Calculations on Ni impurity at the Sigma 11 (113) symmetric tilt boundary about [1-10] in fcc Cu (solute coverage of one atom per 0.85 nm²) with RPBE (remark: the same calculation in r2SCAN missed its lab check) yield a segregation energy from a substitutional site in bulk Cu (negative if bound) (most stable site) of 0.02 eV.